Relaxed structures from a DFT study of the etch step (*N)SiF3 + FNO(g) → *N(NO) + SiF4(g) (FNO breaking the last Si-N back bond; once the site has reacted with 2 HF) on β-Si3N4(0001) with 6.0 NH2 and 6.0 NH per nm²

They can include metastable forms, forms that only their symmetry keeps from distorting, and reference structures, such as a clean host or a free molecule. Many lattices were held, and may come from another functional. Learned potentials proposed many of the starting structures, and made any amorphous part.

A slab (45 H, 69 N, 1 O and 44 Si atoms), relaxed in r2SCAN+rVV10 with the first 60 atoms held:
159
Lattice="13.1581 0 0 -6.5791 11.3953 0 0 0 27.5" pbc="T T F"
H 10.91 0.98 6
H 6.86 1.36 6
H 1.97 1.46 6
H 4.33 4.77 6
H 0.28 5.16 6
H 8.55 5.26 6
H -2.25 8.57 6
H 6.86 8.96 6
H 1.97 9.06 6
H 4.55 1.87 6.36
H -0.66 2.73 6.36
H 9.27 3 6.36
H -2.03 5.66 6.36
H 5.92 6.52 6.36
H 2.69 6.8 6.36
H 4.55 9.46 6.36
H -0.66 10.32 6.36
H -3.89 10.6 6.36
N 8.77 0 7.2
Si 10.49 0.21 7.2
Si 7.73 1.38 7.2
Si 1.52 2.21 7.2
N -0.2 2.39 7.2
N 4.61 2.43 7.2
N 8.75 2.78 7.2
N 2.19 3.8 7.2
Si 3.91 4.01 7.2
Si 1.15 5.18 7.2
Si 8.1 6.01 7.2
N -1.97 6.22 7.2
N 6.38 6.19 7.2
N 2.17 6.58 7.2
N 8.768 7.6 7.2
Si -2.67 7.81 7.2
Si 7.73 8.98 7.2
Si 1.52 9.8 7.2
N -0.2 9.99 7.2
N 4.61 10.02 7.2
N -4.41 10.38 7.2
N 4.39 0 8.65
N 10.98 1.02 8.65
N 1.97 1.37 8.65
N 6.78 1.41 8.65
Si 5.06 1.59 8.65
Si -1.15 2.42 8.65
Si 9.25 3.59 8.65
N -2.19 3.8 8.65
N 4.41 4.82 8.65
N 0.2 5.2 8.65
N 8.55 5.17 8.65
Si -1.52 5.39 8.65
Si 5.43 6.22 8.65
Si 2.67 7.38 8.65
N 4.39 7.6 8.65
N -2.17 8.62 8.65
N 1.97 8.97 8.65
N 6.78 9 8.65
Si 5.06 9.19 8.65
Si -1.15 10.02 8.65
Si -3.91 11.18 8.65
N 8.769 0.003 10.127
Si 10.489 0.203 10.102
Si 7.74 1.395 10.1
Si 1.499 2.211 10.097
N -0.223 2.397 10.099
N 4.632 2.42 10.091
N 8.759 2.798 10.098
Si 3.922 3.999 10.115
Si 1.158 5.189 10.114
Si 8.089 6.002 10.103
N -1.951 6.214 10.096
N 6.362 6.187 10.093
N 2.183 6.588 10.096
N 8.774 7.59 10.131
Si -2.664 7.798 10.103
Si 7.738 8.979 10.103
Si 1.508 9.809 10.099
N -0.214 9.983 10.093
N 4.619 10.015 10.093
N -4.387 10.367 10.09
N 2.198 3.802 10.188
N 2.021 1.333 11.451
Si 5.077 1.565 11.535
Si 2.68 7.413 11.543
Si -3.889 11.168 11.548
N 10.979 1.003 11.554
N 6.794 1.419 11.553
Si -1.168 2.405 11.571
Si 9.247 3.602 11.564
N 4.42 4.809 11.581
N 0.222 5.218 11.581
N 8.535 5.178 11.559
Si -1.511 5.385 11.561
Si 5.426 6.229 11.553
N 4.393 7.61 11.639
N -2.169 8.601 11.554
N 1.957 8.976 11.551
N 6.803 9.03 11.56
Si 5.084 9.201 11.557
Si -1.148 9.99 11.558
N -2.19 3.801 11.656
N -2.172 11.374 11.653
H 2.302 1.952 12.204
N 4.509 2.433 12.891
N 8.745 2.725 12.942
N -2.042 6.26 12.927
N 6.439 6.261 12.921
N 2.199 6.524 12.92
N -0.15 9.988 12.942
N 4.564 10.062 12.937
Si 10.468 0.236 13.026
Si 7.718 1.36 13.017
N -0.237 2.362 12.978
Si 8.128 6.035 13.012
Si -2.684 7.842 13.024
Si 7.725 8.997 13.034
Si 1.544 9.799 13.019
N -4.423 10.375 12.964
H 0.519 1.709 13.1
Si 4.038 4.05 13.081
Si 1.092 5.244 13.07
N -4.386 7.628 13.182
N 2.182 11.39 13.172
N 2.271 3.956 13.508
H 9.504 2.66 13.624
H -2.468 5.627 13.606
H 2.928 6.525 13.632
H 6.104 6.95 13.598
H 4.176 9.423 13.632
H -0.503 10.657 13.628
H 4.223 1.84 13.662
H -0.283 3.086 13.679
H -3.715 10.387 13.697
N 6.706 1.291 14.417
N 0.089 5.224 14.442
N 8.675 5.196 14.418
N -2.229 8.722 14.434
N 6.715 8.899 14.433
N 2.11 8.971 14.427
N 10.838 1.121 14.459
H 8.39 4.233 14.533
N 4.567 4.903 14.471
H 5.544 5.16 14.515
H -0.659 5.892 14.534
H 11.786 1.432 14.612
H 6.085 2.068 14.604
N 1.937 3.222 14.576
H 1.758 8.04 14.605
H -1.248 8.905 14.591
H 6.082 9.673 14.588
O 2.85 2.579 15.112
H 10.407 0.765 15.301
H 7.19 1.015 15.262
H 4.245 4.493 15.34
H 0.425 4.827 15.305
H 8.61 5.715 15.283
H -2.699 8.441 15.284
H 7.223 8.681 15.281
H 2.098 9.529 15.27

A slab (45 H, 69 N, 1 O and 44 Si atoms), relaxed in r2SCAN+rVV10 with the first 60 atoms held:
159
Lattice="13.1581 0 0 -6.5791 11.3953 0 0 0 27.5" pbc="T T F"
H 10.91 0.98 6
H 6.86 1.36 6
H 1.97 1.46 6
H 4.33 4.77 6
H 0.28 5.16 6
H 8.55 5.26 6
H -2.25 8.57 6
H 6.86 8.96 6
H 1.97 9.06 6
H 4.55 1.87 6.36
H -0.66 2.73 6.36
H 9.27 3 6.36
H -2.03 5.66 6.36
H 5.92 6.52 6.36
H 2.69 6.8 6.36
H 4.55 9.46 6.36
H -0.66 10.32 6.36
H -3.89 10.6 6.36
N 8.77 0 7.2
Si 10.49 0.21 7.2
Si 7.73 1.38 7.2
Si 1.52 2.21 7.2
N -0.2 2.39 7.2
N 4.61 2.43 7.2
N 8.75 2.78 7.2
N 2.19 3.8 7.2
Si 3.91 4.01 7.2
Si 1.15 5.18 7.2
Si 8.1 6.01 7.2
N -1.97 6.22 7.2
N 6.38 6.19 7.2
N 2.17 6.58 7.2
N 8.768 7.6 7.2
Si -2.67 7.81 7.2
Si 7.73 8.98 7.2
Si 1.52 9.8 7.2
N -0.2 9.99 7.2
N 4.61 10.02 7.2
N -4.41 10.38 7.2
N 4.39 0 8.65
N 10.98 1.02 8.65
N 1.97 1.37 8.65
N 6.78 1.41 8.65
Si 5.06 1.59 8.65
Si -1.15 2.42 8.65
Si 9.25 3.59 8.65
N -2.19 3.8 8.65
N 4.41 4.82 8.65
N 0.2 5.2 8.65
N 8.55 5.17 8.65
Si -1.52 5.39 8.65
Si 5.43 6.22 8.65
Si 2.67 7.38 8.65
N 4.39 7.6 8.65
N -2.17 8.62 8.65
N 1.97 8.97 8.65
N 6.78 9 8.65
Si 5.06 9.19 8.65
Si -1.15 10.02 8.65
Si -3.91 11.18 8.65
N 8.768 0.004 10.132
Si 10.489 0.202 10.101
Si 7.737 1.396 10.103
Si 1.5 2.211 10.096
N -0.223 2.401 10.094
N 4.631 2.419 10.093
N 8.759 2.798 10.098
Si 3.919 3.998 10.111
Si 1.156 5.189 10.121
Si 8.089 6.002 10.103
N -1.95 6.215 10.098
N 6.363 6.188 10.093
N 2.182 6.588 10.093
N -4.383 7.589 10.132
Si -2.662 7.798 10.103
Si 7.741 8.978 10.102
Si 1.509 9.808 10.101
N -0.214 9.984 10.094
N 4.619 10.016 10.093
N -4.382 10.364 10.09
N 2.196 3.802 10.187
N 2.009 1.325 11.447
Si 5.07 1.572 11.546
Si 2.681 7.408 11.541
Si -3.89 11.168 11.549
N 10.983 1.003 11.554
N 6.792 1.425 11.558
Si -1.169 2.411 11.556
Si 9.246 3.604 11.562
N 4.42 4.808 11.571
N 0.223 5.223 11.591
N 8.533 5.178 11.559
Si -1.507 5.389 11.564
Si 5.426 6.227 11.552
N 4.395 7.61 11.636
N -2.168 8.602 11.556
N 1.961 8.976 11.552
N 6.804 9.031 11.559
Si 5.086 9.198 11.554
Si -1.147 9.993 11.559
N -2.192 3.804 11.655
N -2.173 11.377 11.66
H 2.193 1.932 12.237
N -0.175 2.434 12.924
N 4.506 2.443 12.906
N 8.751 2.723 12.941
N -2.047 6.258 12.928
N 6.437 6.254 12.922
N 2.207 6.508 12.905
N -0.145 9.994 12.941
N 4.57 10.059 12.936
Si 10.473 0.231 13.02
Si 7.72 1.359 13.018
Si 8.127 6.034 13.012
Si -2.686 7.841 13.023
Si 7.723 8.995 13.034
Si 1.547 9.797 13.022
N -4.424 10.375 12.968
H 0.415 1.646 13.147
Si 4.008 4.06 13.064
Si 1.082 5.247 13.103
N -4.388 7.627 13.183
N 2.19 11.392 13.182
N 2.255 3.93 13.51
H 4.158 1.837 13.642
H 9.508 2.676 13.625
H -2.468 5.628 13.613
H 2.907 6.549 13.643
H 6.098 6.937 13.602
H 4.177 9.421 13.628
H -0.498 10.66 13.629
H -0.489 2.919 13.749
H -3.706 10.37 13.691
N 6.707 1.297 14.417
N 8.675 5.194 14.419
N -2.229 8.726 14.433
N 6.714 8.893 14.434
N 2.107 8.96 14.426
N 10.877 1.108 14.458
N 2.248 3.052 14.526
H 8.373 4.236 14.537
N 4.535 4.906 14.457
H 5.508 5.154 14.546
N 0.195 5.421 14.536
H -0.622 6.011 14.54
H 6.073 2.069 14.576
H 1.736 8.036 14.612
H -1.246 8.902 14.583
H 6.074 9.66 14.591
H 11.845 1.271 14.697
O 1.236 2.946 15.221
H 0.162 4.643 15.18
H 10.365 0.79 15.271
H 7.187 1.046 15.272
H 4.118 4.62 15.333
H 8.611 5.716 15.283
H -2.686 8.427 15.284
H 7.223 8.675 15.282
H 2.105 9.52 15.269

A slab (45 H, 69 N, 1 O and 44 Si atoms), relaxed in r2SCAN+rVV10 with the first 60 atoms held:
159
Lattice="13.1581 0 0 -6.5791 11.3953 0 0 0 27.5" pbc="T T F"
H 10.91 0.98 6
H 6.86 1.36 6
H 1.97 1.46 6
H 4.33 4.77 6
H 0.28 5.16 6
H 8.55 5.26 6
H -2.25 8.57 6
H 6.86 8.96 6
H 1.97 9.06 6
H 4.55 1.87 6.36
H -0.66 2.73 6.36
H 9.27 3 6.36
H -2.03 5.66 6.36
H 5.92 6.52 6.36
H 2.69 6.8 6.36
H 4.55 9.46 6.36
H -0.66 10.32 6.36
H -3.89 10.6 6.36
N 8.77 0 7.2
Si 10.49 0.21 7.2
Si 7.73 1.38 7.2
Si 1.52 2.21 7.2
N -0.2 2.39 7.2
N 4.61 2.43 7.2
N 8.75 2.78 7.2
N 2.19 3.8 7.2
Si 3.91 4.01 7.2
Si 1.15 5.18 7.2
Si 8.1 6.01 7.2
N -1.97 6.22 7.2
N 6.38 6.19 7.2
N 2.17 6.58 7.2
N 8.768 7.6 7.2
Si -2.67 7.81 7.2
Si 7.73 8.98 7.2
Si 1.52 9.8 7.2
N -0.2 9.99 7.2
N 4.61 10.02 7.2
N -4.41 10.38 7.2
N 4.39 0 8.65
N 10.98 1.02 8.65
N 1.97 1.37 8.65
N 6.78 1.41 8.65
Si 5.06 1.59 8.65
Si -1.15 2.42 8.65
Si 9.25 3.59 8.65
N -2.19 3.8 8.65
N 4.41 4.82 8.65
N 0.2 5.2 8.65
N 8.55 5.17 8.65
Si -1.52 5.39 8.65
Si 5.43 6.22 8.65
Si 2.67 7.38 8.65
N 4.39 7.6 8.65
N -2.17 8.62 8.65
N 1.97 8.97 8.65
N 6.78 9 8.65
Si 5.06 9.19 8.65
Si -1.15 10.02 8.65
Si -3.91 11.18 8.65
N 8.769 0.003 10.128
Si 10.489 0.203 10.102
Si 7.74 1.395 10.1
Si 1.499 2.21 10.097
N -0.224 2.397 10.099
N 4.632 2.42 10.091
N 8.76 2.798 10.098
Si 3.922 3.999 10.116
Si 1.158 5.189 10.114
Si 8.088 6.002 10.103
N -1.951 6.214 10.096
N 6.362 6.188 10.093
N 2.183 6.588 10.096
N 8.774 7.59 10.131
Si -2.664 7.798 10.103
Si 7.739 8.979 10.102
Si 1.508 9.809 10.099
N -0.214 9.983 10.093
N 4.619 10.015 10.093
N -4.387 10.366 10.09
N 2.198 3.802 10.188
N 2.02 1.332 11.451
Si 5.076 1.565 11.535
Si 2.68 7.413 11.543
Si -3.889 11.167 11.548
N 10.979 1.003 11.554
N 6.794 1.42 11.553
Si -1.168 2.405 11.571
Si 9.247 3.602 11.563
N 4.421 4.809 11.581
N 0.222 5.218 11.58
N 8.535 5.178 11.559
Si -1.511 5.385 11.561
Si 5.426 6.229 11.553
N 4.393 7.611 11.64
N -2.169 8.6 11.554
N 1.957 8.975 11.551
N 6.803 9.03 11.56
Si 5.085 9.202 11.557
Si -1.148 9.989 11.558
N -2.19 3.801 11.656
N -2.172 11.373 11.653
H 2.296 1.951 12.205
N 4.507 2.432 12.891
N 8.746 2.726 12.942
N -2.042 6.259 12.927
N 6.439 6.263 12.92
N 2.2 6.524 12.92
N -0.15 9.988 12.943
N 4.566 10.063 12.937
Si 10.468 0.236 13.026
Si 7.718 1.36 13.017
N -0.238 2.364 12.977
Si 8.129 6.035 13.012
Si -2.684 7.841 13.024
Si 7.725 8.996 13.034
Si 1.544 9.8 13.019
N -4.422 10.374 12.964
H 0.514 1.707 13.106
Si 4.039 4.05 13.082
Si 1.093 5.242 13.069
N -4.385 7.627 13.182
N 2.182 11.391 13.172
N 2.271 3.955 13.507
H 9.505 2.66 13.624
H -2.466 5.626 13.607
H 2.929 6.524 13.632
H 6.105 6.953 13.596
H 4.177 9.425 13.632
H -0.503 10.658 13.627
H 4.222 1.838 13.662
H -0.288 3.085 13.681
H -3.714 10.385 13.696
N 6.705 1.294 14.417
N 0.089 5.223 14.441
N 8.673 5.196 14.418
N -2.228 8.72 14.435
N 6.716 8.898 14.433
N 2.109 8.971 14.427
N 10.837 1.121 14.459
H 8.387 4.233 14.533
N 4.572 4.901 14.471
H 5.547 5.166 14.506
H -0.654 5.897 14.534
H 11.784 1.43 14.618
H 6.083 2.07 14.599
N 1.938 3.223 14.576
H 1.759 8.04 14.605
H -1.247 8.903 14.593
H 6.082 9.671 14.588
O 2.854 2.587 15.116
H 10.4 0.767 15.301
H 7.189 1.022 15.264
H 4.261 4.485 15.34
H 0.43 4.834 15.306
H 8.607 5.714 15.284
H -2.699 8.439 15.284
H 7.224 8.68 15.281
H 2.099 9.529 15.271

A slab (45 H, 69 N, 1 O and 44 Si atoms), relaxed in r2SCAN+rVV10 with the first 60 atoms held:
159
Lattice="13.1581 0 0 -6.5791 11.3953 0 0 0 27.5" pbc="T T F"
H 10.91 0.98 6
H 6.86 1.36 6
H 1.97 1.46 6
H 4.33 4.77 6
H 0.28 5.16 6
H 8.55 5.26 6
H -2.25 8.57 6
H 6.86 8.96 6
H 1.97 9.06 6
H 4.55 1.87 6.36
H -0.66 2.73 6.36
H 9.27 3 6.36
H -2.03 5.66 6.36
H 5.92 6.52 6.36
H 2.69 6.8 6.36
H 4.55 9.46 6.36
H -0.66 10.32 6.36
H -3.89 10.6 6.36
N 8.77 0 7.2
Si 10.49 0.21 7.2
Si 7.73 1.38 7.2
Si 1.52 2.21 7.2
N -0.2 2.39 7.2
N 4.61 2.43 7.2
N 8.75 2.78 7.2
N 2.19 3.8 7.2
Si 3.91 4.01 7.2
Si 1.15 5.18 7.2
Si 8.1 6.01 7.2
N -1.97 6.22 7.2
N 6.38 6.19 7.2
N 2.17 6.58 7.2
N 8.768 7.6 7.2
Si -2.67 7.81 7.2
Si 7.73 8.98 7.2
Si 1.52 9.8 7.2
N -0.2 9.99 7.2
N 4.61 10.02 7.2
N -4.41 10.38 7.2
N 4.39 0 8.65
N 10.98 1.02 8.65
N 1.97 1.37 8.65
N 6.78 1.41 8.65
Si 5.06 1.59 8.65
Si -1.15 2.42 8.65
Si 9.25 3.59 8.65
N -2.19 3.8 8.65
N 4.41 4.82 8.65
N 0.2 5.2 8.65
N 8.55 5.17 8.65
Si -1.52 5.39 8.65
Si 5.43 6.22 8.65
Si 2.67 7.38 8.65
N 4.39 7.6 8.65
N -2.17 8.62 8.65
N 1.97 8.97 8.65
N 6.78 9 8.65
Si 5.06 9.19 8.65
Si -1.15 10.02 8.65
Si -3.91 11.18 8.65
N 8.768 0.004 10.133
Si 10.488 0.202 10.101
Si 7.737 1.396 10.103
Si 1.5 2.211 10.096
N -0.223 2.401 10.094
N 4.63 2.419 10.093
N 8.759 2.797 10.098
Si 3.919 3.997 10.111
Si 1.156 5.19 10.121
Si 8.089 6.003 10.103
N -1.95 6.215 10.097
N 6.363 6.188 10.092
N 2.182 6.588 10.093
N -4.383 7.59 10.132
Si -2.663 7.798 10.103
Si 7.74 8.979 10.102
Si 1.508 9.808 10.101
N -0.215 9.984 10.094
N 4.619 10.015 10.093
N -4.382 10.364 10.09
N 2.196 3.802 10.187
N 2.008 1.325 11.448
Si 5.07 1.571 11.545
Si 2.681 7.408 11.541
Si -3.891 11.167 11.549
N 10.983 1.003 11.554
N 6.792 1.424 11.558
Si -1.169 2.411 11.555
Si 9.246 3.604 11.562
N 4.42 4.809 11.571
N 0.223 5.224 11.59
N 8.533 5.178 11.559
Si -1.507 5.388 11.563
Si 5.426 6.227 11.552
N 4.395 7.61 11.636
N -2.168 8.602 11.556
N 1.961 8.975 11.552
N 6.804 9.031 11.559
Si 5.086 9.198 11.554
Si -1.148 9.993 11.56
N -2.192 3.803 11.655
N -2.173 11.377 11.659
H 2.197 1.933 12.236
N -0.176 2.435 12.924
N 4.505 2.443 12.906
N 8.751 2.723 12.941
N -2.049 6.257 12.927
N 6.436 6.254 12.922
N 2.208 6.506 12.905
N -0.146 9.994 12.941
N 4.569 10.059 12.936
Si 10.474 0.231 13.021
Si 7.72 1.359 13.019
Si 8.126 6.035 13.012
Si -2.686 7.841 13.023
Si 7.723 8.995 13.034
Si 1.547 9.797 13.022
N -4.425 10.375 12.968
H 0.416 1.65 13.149
Si 4.007 4.06 13.063
Si 1.081 5.247 13.102
N -4.388 7.627 13.182
N 2.19 11.392 13.183
N 2.253 3.928 13.509
H 4.16 1.837 13.643
H 9.508 2.676 13.625
H -2.474 5.626 13.609
H 2.909 6.546 13.642
H 6.098 6.938 13.602
H 4.175 9.42 13.628
H -0.499 10.658 13.63
H -0.485 2.929 13.746
H -3.707 10.371 13.692
N 6.706 1.298 14.417
N 8.674 5.194 14.419
N -2.228 8.722 14.433
N 6.714 8.893 14.434
N 2.106 8.959 14.426
N 10.88 1.109 14.456
N 2.249 3.052 14.526
H 8.372 4.237 14.539
N 4.533 4.909 14.455
H 5.507 5.157 14.542
N 0.193 5.418 14.534
H -0.629 6.002 14.533
H 6.073 2.071 14.575
H 1.736 8.035 14.61
H -1.244 8.893 14.586
H 6.071 9.658 14.59
H 11.848 1.278 14.689
O 1.238 2.945 15.222
H 0.166 4.644 15.182
H 10.374 0.79 15.273
H 7.185 1.046 15.272
H 4.118 4.621 15.331
H 8.613 5.717 15.283
H -2.688 8.425 15.284
H 7.223 8.678 15.283
H 2.104 9.517 15.269
